Computed values

1. bixbyite In2O3 in Ia-3, C on O's site, net spin 0 μB at charge +6 and 1 μB at charge +5: r²SCAN (remark: it has rearranged away from the named sites; one charge is never the lowest (negative U); an unsure charge correction; the host also self-traps holes; from an extrapolated curve; such barriers missed their lab check, and real ones can be far lower) hole capture barrier from Marcus theory (initial charge state +5) 0.03 eV
2. cubic RuSi (ruthenium monosilicide) in Pm-3m, cubic, Mn diffusion by exchange with a vacancy, Ru sublattice, paired with V_Ru, rich limits at the elemental references or the onset of spontaneous vacancy formation, other compounds not considered: PBEsol on r2SCAN geometries (remark: the same calculation in r2SCAN missed its lab check; an upper bound; sensitive to the numerical settings; diffusion in real samples may be far faster) activation energy for diffusion including vacancy formation in the ruthenium-rich limit 5.88 eV, activation energy for diffusion including vacancy formation in the silicon-rich limit 4.96 eV
3. Ga_Si near the SiO2/Al0.25Ga0.75N heterointerface on the polar faces, 1.2 Å deep in a-SiO2 on N-face Al0.25Ga0.75N (000-1), interface 2, 1 N + 3 O neighbours: TASK (remark: one site in one model; includes a wider rearrangement of the stack; involves a charge at which the stack's own anions bond to each other; the same calculation in HSE06 missed its lab check) effective correlation energy U_eff at charge state 0 -1.00 eV
4. near-interface H interstitial in HfO2/Ge(001), Δz = 7.0 Å into Ge from interface 1 (top (001) face, Ge against HfO2), 2 Ge bonded in the +1 state, 1 Ge in the -1 state: HSE (remark: one site in one model; a metastable level; this method missed its lab check) optical (vertical) transition level ε_opt(+1→0) above the valence band edge of Ge 0.60 eV, ionic relaxation energy in charge state 0 after a vertical transition from charge state +1 0.10 eV, optical (vertical) transition level ε_opt(0→+1) above the valence band edge of Ge 0.41 eV, ionic relaxation energy in charge state +1 after a vertical transition from charge state 0 0.09 eV, mass-weighted distortion ΔQ (+1/0) 2.1 amu^½ Å
5. amorphous InGaO_x (In/Ga = 1/2), Ga atom (bonded to 4 O; 3.59 Å from the defect) at interstitial H (charge -1; as H on metal; nearest metals In at 1.7 Å, In at 2.3 Å, Ga at 3.0 Å, In at 3.1 Å and Ga at 3.1 Å): r²SCAN (remark: not checked against measurements; a learned potential made the glass; usually not the lowest form at this charge; without the cell's charged background, about 0.2 eV higher per unit of positive charge; with the core hole its sign may differ) ΔE_B(Ga 1s, initial state) with respect to the pristine-film Ga average -0.04 eV, initial-state chemical shift of the Ga 1s XPS binding energy from the same atom's defect-free value -0.04 eV
6. diamond cubic silicon, Li_i–Pt_Si center, M_tot = 1 μ_B at q = 0, M_tot = 2 μ_B at q = -1: DD-r2SCAN (remark: the spin is unsure; such values missed their lab check) E_em for electron capture at q = 0 (vertical, if radiative) 0.18 eV, optical ionization energy (vertical) for electron detrapping from charge -1 0.38 eV, vertical transition energy for radiative hole capture, initial charge state -1 0.77 eV, vertical photoionization energy for hole emission from charge state 0 0.97 eV
7. gas-phase dissociative ionization e⁻ + Ru(acac)2(cod) → Ru(acac)2⁺ + cod + 2 e⁻, acac: acetylacetonato, cod: 1,5-cyclooctadiene: ωB97M-V//ωB97X-D3(BJ) (remark: not checked against measurements) thermodynamic threshold energy at 0 K 8.80 eV
8. bare Ru(0001), one impact of a neutral 50 eV Ar atom, incident along the normal, aimed at a point 0.1 Å from the middle of the widest gap between the top atoms, on a line that passes 1.46 Å from Ru at the top and 1.58 Å from Ru at the top, slab at 0 K: r2SCAN molecular dynamics (remark: not checked against measurements; one trajectory, not a mean) substrate broken-bond count (final state) 0.00
9. TiSi2 in Fddd, randomly placed Ni atoms on Ti sites, 11.9 per 100 lattice sites, or 36% of the Ti sites, atoms at rest, averaged over directions: r2SCAN + Kubo-Greenwood on PBEsol geometries ρ_res 183 uOhm cm, ρ_res/c (c = defect concentration) 15 μΩ cm per % of sites
10. SiH2(OH)-H + CH3CO3H reaction (Si–H oxidation, aqueous), explicit solvation by 3 extra waters, 1 molar etchant, oxidation in more than one elementary step: DLPNO-CCSD(T)/CBS//B3LYP-D4 plus ωB97M-V/SMD solvation (remark: this method missed its lab check) maximum Gibbs energy rise from the reactants or any minimum to a later transition state at 25 °C 93.0 kJ mol⁻¹, per-bond log10 TST rate (rate in s⁻¹) for 1 M etchant at T = 25 °C -3.5
11. a rearranged form of hydroxylated hexagonal La2O3(0001), with OH, after adsorbing 6.7 HCl per nm², 1.20 nm² cell: r2SCAN+rVV10 (remark: a rebuilt layer, which a real surface needn't reach) number of cleaved back bonds in the supercell 28
12. amorphous InZnO_x (In/Zn = 1/2), O atom (bonded to 1 In and 3 Zn; 3.45 Å from the defect) at interstitial H (charge +1; as a hydroxyl; nearest metals Zn at 2.3 Å, Zn at 2.4 Å, Zn at 2.6 Å, Zn at 2.6 Å and Zn at 2.6 Å): HSE06 on r2SCAN geometries (remark: such values missed their lab check; a learned potential made the glass) ¹⁷O quadrupole coupling C_Q (eQV_zz/h) 1.79 MHz
13. α-cristobalite SiO2(101) slab with single (Q3) silanols at a coverage of 4.9 nm⁻², O atom (in C5HCuF6O2; bonded to C and Cu; one of 2 alike) of the adsorbed product of the step O-H* + Cu(hfac)2 → O-Cu(hfac)* + Hhfac, at a coverage of 0.61/nm²: HSE06 ΔSCF on r2SCAN+rVV10 geometries (remark: its lab check passed, but had no case like this; the product may have lower forms) BE(O 1s) relative to E_vac of the surface prior to adsorption (single-line experimental calibration) 538.82 eV, binding energy offset of the oxygen 1s photoemission peak from the substrate's own peak 0.87 eV
14. Re_2/TiO2(110) (rutile, clean surface), most favorable adsorption geometry found, cluster unreacted with the surface: GGA-PBEsol (remark: the same calculation in r2SCAN+rVV10 missed its lab check; depends on the slab's thickness) energy per atom above the bulk-metal reference 3.63 eV, binding energy per atom relative to free atoms (positive = bound) 5.16 eV
15. amorphous Ga2O3, O atom (bonded to 3 Ga; 2.50 Å from the defect) at interstitial H (charge -1; as a hydroxyl; nearest metals Ga at 2.3 Å, Ga at 2.5 Å, Ga at 2.7 Å, Ga at 2.8 Å and Ga at 3.0 Å): LAK on r2SCAN geometries (remark: such values missed their lab check; a learned potential made the glass; metals trap two of the electrons; includes a lasting rearrangement of the glass; the sign means little, as η is near 1) ¹⁷O quadrupole coupling C_Q (eQV_zz/h) -5.08 MHz
16. β-ZrF4(100) with one ZrF4 adunit, ligand transfer F* + NbCl5 → Cl* + NbFCl4, which hands Cl to the added Zr atom (originally bonded to 6 F), 1.54 nm² slab cell: ωB97M-V//r2SCAN+rVV10 (remark: r2SCAN+rVV10 missed its lab check on barriers; a higher saddle may lie on the way; a lower path may exist) reaction barrier with respect to the adsorbed reactant 0.48 eV, transition-state energy vs. reactants at infinite separation -0.73 eV, reverse activation energy from the adsorbed products 0.46 eV, overall activation energy with desorption included, taken as the largest climb from any state to a later one 1.22 eV
17. H transfer from adsorbed CH3C to the Ni/Si-terminated NiSi(010) surface (unit cell with b < a < c) to give CH2C* and H*: r2SCAN+rVV10//rev-vdW-DF2 (remark: the same calculation in rev-vdW-DF2 missed its lab check) barrier height from the adsorbed reactant to the transition state 0.55 eV
18. cubic AlOs in Pm-3m, cubic, Si diffusion by exchange with a vacancy, initial Si substitution on the Os sublattice with an Os vacancy, most stable pair places Si on an Al site, chemical-potential bounds set by the pure elements or zero vacancy formation energy, no other compounds considered: RPBE on r2SCAN geometries (remark: the same calculation in r2SCAN missed its lab check; an upper bound; diffusion in real samples may be far faster) activation energy for diffusion including vacancy formation in the osmium-rich limit 2.69 eV, activation energy for diffusion including vacancy formation in the aluminum-rich limit 1.97 eV
19. zinc blende GeSi, S_Si, an ordered alloy, charge +1, spin 1/2, about Td symmetry, nucleus: Si with 4 Ge at 2.40 to 2.41 Å, 5.97 Å from the atom with the most spin, mean of 12 alike: DD-PBE0 on HSE06 geometries Voronoi spin population of the atom 0.008 electrons
20. gaseous TeCl(OMe), name: chloro(methoxo)tellurium: binary-encounter-Bethe (BEB) theory on G0W0 levels//ωB97X-D3(BJ) (remark: this method missed its lab check) maximum total electron-impact ionization cross section 13.3 Å²
21. transition state of the gas-phase oxidative addition Rh(acac) + HF → RhH(acac)F, triplet path; acac: acetylacetonate: ωB97X-D3(BJ) d(F–H) of the breaking bond 1.36 angstrom, MBO of the breaking F–H bond 0.31, distance between the Rh and F atoms of the bond being made 2.06 angstrom, MBO of the forming Rh–F bond 0.44, distance between the Rh and H atoms of the bond being made 1.56 angstrom, MBO of the forming Rh–H bond 0.67
22. amorphous Ga-Zn oxide (Ga:Zn = 1:2), Ga atom (bonded to 4 O at 1.82 to 1.88 Å), defect-free, quenched sample 5: r2SCAN with semicore states (remark: such values missed their lab check; a learned potential made the glass) ⁷¹Ga NMR quadrupolar coupling parameter C_Q 14.6 MHz
23. P diffusion along the coincidence interface of Cu(111) with N-terminated WC-type TaN(0001), commensurate 4:3 interface supercell, rotated 30°, TaN strained -0.6%/-0.6%: GGA-PBEsol (remark: the same calculation in r2SCAN missed its lab check; an idealized interface) relative energy of substitutional P, referenced to the most stable P state there 0.00 eV, energy of the P–vacancy pair on the Cu lattice sites above the P ground-state configuration there 0.33 eV
24. CHCCHCHCHCC* + O* → CCCHCHCHCC* + OH* on Rh(100): harmonic transition-state theory on RPBE//rev-vdW-DF2 log10 of the forward rate coefficient in s⁻¹ per surface site at 200 °C, for unit coverages of the reactants -0.2, log10 of the forward rate coefficient in s⁻¹ per surface site at 300 °C, for unit coverages of the reactants 2.0, log10 of the forward rate coefficient in s⁻¹ per surface site at 400 °C, for unit coverages of the reactants 3.7, log10 of the backward rate constant in site⁻¹ s⁻¹ at 300 °C and unit coverages 3.6